With HSE03, we obtain for Br1 Cr2 I1 Te2 (Pmm2, orthorhombic) (spins alternating (010) planes) a magnetic moment per atom of 0.05 μ_B/atom.
Calculations on Br2 O1 Pu2 S1 (P-4m2, tetragonal) with rev-vdW-DF2+U+SOC yield a magnetic moment per atom of 1.55 μ_B/atom.
Calculations on Cu1 Ge2 Mn1 Sr1 (F222, orthorhombic) (F222 order) with PBEsol (remark: not the ground state) yield a magnetic moment per atom of 0.53 μ_B/atom.
With HSE06, we obtain for Fe1 Mn2 Pt9 (P-3m1, trigonal) a magnetic moment per atom of 1.29 μ_B/atom.
Calculations on CoNiRu6 (Cmmm) with PBEsol yield a magnetic moment per atom of 0.63 μ_B/atom.
With r²SCAN, we obtain for Ag1 Br6 K2 Mn1 (C2/m, monoclinic) (spins ferromagnetic) a magnetic moment per atom of 0.40 μ_B/atom.
Calculations on Ag1 Al6 Co6 Ru2 (Fmmm, orthorhombic) with r²SCAN yield a magnetic moment per atom of 0.56 μ_B/atom.
Calculations on Ni5 Pd1 Pt1 (Imm2, orthorhombic) with r²SCAN yield a magnetic moment per atom of 0.64 μ_B/atom.